Calculations on a neutral Li vacancy in LiTl2TiCl6 (R-3) (40-atom cell) with DFT-r2SCAN yield a mean radial displacement of the defect's first coordination shell (positive outward) of 0.045 angstrom and a displacement d_max of the most displaced host atom of 0.180 angstrom. With DFT-PBEsol, we obtain for a neutral H vacancy defect (v_{H}) in fluorite-type plutonium dihydride (24-atom host supercell) (remark: not the ground state) a mean radial displacement of the defect's first coordination shell (positive outward) of -0.004 angstrom and a displacement d_max of the most displaced host atom of 0.004 angstrom. Calculations on a neutral Pd vacancy defect (v_{Pd}) (site 2 of 4) in Ag2 Fe1 Pd9 (P4/mmm) (24-atom host supercell) with DFT-r2SCAN yield a mean radial displacement of the defect's first coordination shell (positive outward) of -0.031 angstrom and a displacement d_max of the most displaced host atom of 0.092 angstrom. With DFT-r2SCAN, we obtain for a neutral Ti vacancy (13-fold site) in Ti6FeIn2 (P-62m) (27-atom cell) a mean radial displacement of the defect's first coordination shell (positive outward) of 0.005 angstrom and a displacement d_max of the most displaced host atom of 0.174 angstrom. With DFT-r2SCAN, we obtain for a neutral Pd vacancy in Ca3Pd2Ag7 (C2/m) (36-atom cell) a mean radial displacement of the defect's first coordination shell (positive outward) of -0.064 angstrom and a displacement d_max of the most displaced host atom of 0.119 angstrom. With DFT-r2SCAN, we obtain for a neutral Ni vacancy defect (v_{Ni}) in C1 Ni1 Ti1 (P-62m) (27-atom host supercell) a mean radial displacement of the defect's first coordination shell (positive outward) of 0.068 angstrom and a displacement d_max of the most displaced host atom of 0.100 angstrom. With DFT-r2SCAN, we obtain for a neutral Al vacancy (next to 2 Al and 10 Ni) in Ni7Al3 (C2/m) (30-atom cell) a mean radial displacement of the defect's first coordination shell (positive outward) of -0.044 angstrom and a displacement d_max of the most displaced host atom of 0.127 angstrom. With DFT-r2SCAN, we obtain for a neutral Sc antisite on the In site (Sc_{In}) (site 1 of 2) in Cl6 In2 Na1 Sc1 (R3) (30-atom host supercell) a mean radial displacement of the defect's first coordination shell (positive outward) of -0.472 angstrom and a displacement d_max of the most displaced host atom of 0.941 angstrom. With DFT-PBEsol, we obtain for a neutral Fe antisite on the Co site (Fe_{Co}) (next to 2 Co, 2 Fe, 2 Mn and 6 Ni) in Co3 Fe2 Mn1 Ni6 (P2/m) (24-atom host supercell) a mean radial displacement of the defect's first coordination shell (positive outward) of 0.007 angstrom and a displacement d_max of the most displaced host atom of 0.021 angstrom. Calculations on a neutral Au vacancy defect (v_{Au}) (next to 2 Mg, 6 Y and 1 Zn) in Au3 Mg2 Y3 Zn1 (Cm) (27-atom host supercell) with DFT-r2SCAN yield a mean radial displacement of the defect's first coordination shell (positive outward) of 0.024 angstrom and a displacement d_max of the most displaced host atom of 0.100 angstrom. Calculations on a neutral Ca vacancy defect (v_{Ca}) in Al2 Ca1 Zn4 (I4/mmm) (28-atom host supercell) with DFT-r2SCAN yield a mean radial displacement of the defect's first coordination shell (positive outward) of -0.115 angstrom and a displacement d_max of the most displaced host atom of 0.176 angstrom. With r2SCAN+D3(BJ), we obtain for a neutral Rh vacancy in BaRh2F12 (P-1) (30-atom cell) a mean radial displacement of the defect's first coordination shell (positive outward) of -0.239 angstrom and a displacement d_max of the most displaced host atom of 2.260 angstrom. With DFT-r2SCAN, we obtain for a neutral K vacancy in K2Se5 (C2/m) (28-atom cell) a mean radial displacement of the defect's first coordination shell (positive outward) of 0.011 angstrom and a displacement d_max of the most displaced host atom of 0.387 angstrom. With DFT-r2SCAN, we obtain for a neutral B vacancy defect (v_{B}) in B1 Ca1 Ge2 Ru2 (P4/mmm) (24-atom host supercell) a mean radial displacement of the defect's first coordination shell (positive outward) of 0.096 angstrom and a displacement d_max of the most displaced host atom of 0.096 angstrom. Calculations on a neutral Cu vacancy defect (v_{Cu}) (next to 6 Ca and 3 Mg) in Ca1 Cu1 Mg1 (P31m) (27-atom host supercell) with DFT-r2SCAN yield a mean radial displacement of the defect's first coordination shell (positive outward) of 0.048 angstrom and a displacement d_max of the most displaced host atom of 0.138 angstrom. Calculations on a neutral P vacancy defect (v_{P}) (next to 3 Ga and 1 In) in Ga2 In1 P3 (P2) (24-atom host supercell) with DFT-r2SCAN yield a mean radial displacement of the defect's first coordination shell (positive outward) of -0.125 angstrom and a displacement d_max of the most displaced host atom of 0.824 angstrom. Calculations on a neutral In antisite on the Ca site (In_{Ca}) in Ca2 Ga4 In1 Pt3 (P-4m2) (30-atom host supercell) with DFT-r2SCAN yield a mean radial displacement of the defect's first coordination shell (positive outward) of 0.006 angstrom and a displacement d_max of the most displaced host atom of 0.167 angstrom. Calculations on a neutral K vacancy defect (v_{K}) in As2 Cd2 K1 Rb1 (P4mm) (24-atom host supercell) with DFT-r2SCAN yield a mean radial displacement of the defect's first coordination shell (positive outward) of -0.015 angstrom and a displacement d_max of the most displaced host atom of 0.121 angstrom. Calculations on a neutral Mn antisite on the Cu site (Mn_{Cu}) (4-fold site) in Cu3 Mn3 Se8 (R-3m) (28-atom host supercell) with DFT-r2SCAN yield a mean radial displacement of the defect's first coordination shell (positive outward) of 0.046 angstrom and a displacement d_max of the most displaced host atom of 0.056 angstrom. With DFT-r2SCAN, we obtain for a neutral Ti vacancy defect (v_{Ti}) in Hf1 P1 Ti1 (P31m) (27-atom host supercell) a mean radial displacement of the defect's first coordination shell (positive outward) of -0.034 angstrom and a displacement d_max of the most displaced host atom of 0.188 angstrom. Calculations on a neutral Mg vacancy defect (v_{Mg}) (8-fold site) in La4 Mg3 Zn1 (P4/mmm) (32-atom host supercell) with DFT-r2SCAN yield a mean radial displacement of the defect's first coordination shell (positive outward) of -0.100 angstrom and a displacement d_max of the most displaced host atom of 0.213 angstrom. With DFT-r2SCAN, we obtain for a neutral Al vacancy (7-fold site) in CaY2Cu2Al7 (C2/m) (36-atom cell) a mean radial displacement of the defect's first coordination shell (positive outward) of -0.015 angstrom and a displacement d_max of the most displaced host atom of 0.051 angstrom. Calculations on a neutral Ir antisite on the Zr site (Ir_{Zr}) (14-fold site) in Ir1 Zr1 (P21/m) (32-atom host supercell) with DFT-r2SCAN yield a mean radial displacement of the defect's first coordination shell (positive outward) of -0.037 angstrom and a displacement d_max of the most displaced host atom of 0.270 angstrom. With DFT-r2SCAN, we obtain for a neutral vanadium vacancy defect (Va_{V}) (next to 4 Cr and 4 Mo) in Cr3 Mo1 V4 (Pmmm) (32-atom host supercell) a mean radial displacement of the defect's first coordination shell (positive outward) of -0.070 angstrom and a displacement d_max of the most displaced host atom of 0.113 angstrom. Calculations on a neutral Ca vacancy defect (v_{Ca}) (site 2 of 3) in Au1 Ca5 Pd4 (P4/mmm) (40-atom host supercell) with DFT-r2SCAN yield a mean radial displacement of the defect's first coordination shell (positive outward) of 0.239 angstrom and a displacement d_max of the most displaced host atom of 1.190 angstrom. Calculations on a neutral Ti vacancy defect (v_{Ti}) (site 2 of 3) in Pt1 Si4 Ti3 (Pm) (32-atom host supercell) with DFT-r2SCAN yield a mean radial displacement of the defect's first coordination shell (positive outward) of -0.077 angstrom and a displacement d_max of the most displaced host atom of 0.130 angstrom. Calculations on a neutral O vacancy defect (v_{O}) (2-fold site) in Hg2 O3 Zn1 (Cmc21) (36-atom host supercell) with DFT-r2SCAN yield a mean radial displacement of the defect's first coordination shell (positive outward) of 0.311 angstrom and a displacement d_max of the most displaced host atom of 0.458 angstrom. Calculations on a neutral Zn antisite on the Cd site (Zn_{Cd}) in Cd1 Te2 Zn1 (P3m1) (36-atom host supercell) with DFT-HSE06 yield a mean radial displacement of the defect's first coordination shell (positive outward) of -0.134 angstrom and a displacement d_max of the most displaced host atom of 0.151 angstrom. With DFT-r2SCAN, we obtain for a neutral Pt vacancy defect (v_{Pt}) in Ba1 Pt1 Si3 (I4mm) (25-atom host supercell) a mean radial displacement of the defect's first coordination shell (positive outward) of 0.225 angstrom and a displacement d_max of the most displaced host atom of 0.383 angstrom. Calculations on a neutral Ga antisite on the Te site (Ga_{Te}) (next to 1 Au and 2 Ga) in Au1 Ga5 Te8 (P-42m) (28-atom host supercell) with DFT-PBEsol yield a mean radial displacement of the defect's first coordination shell (positive outward) of -0.025 angstrom and a displacement d_max of the most displaced host atom of 0.151 angstrom. With DFT-r2SCAN, we obtain for a neutral Ag antisite on the Au site (Ag_{Au}) (next to 6 Ag, 4 Au and 2 Ga) in Ag6 Au5 Ga1 (C2/m) (36-atom host supercell) a mean radial displacement of the defect's first coordination shell (positive outward) of -0.003 angstrom and a displacement d_max of the most displaced host atom of 0.058 angstrom. Calculations on a neutral Ti-on-Ta antisite in Ti3TaC2 (P63/mmc) (48-atom cell) with DFT-r2SCAN yield a mean radial displacement of the defect's first coordination shell (positive outward) of -0.004 angstrom and a displacement d_max of the most displaced host atom of 0.051 angstrom.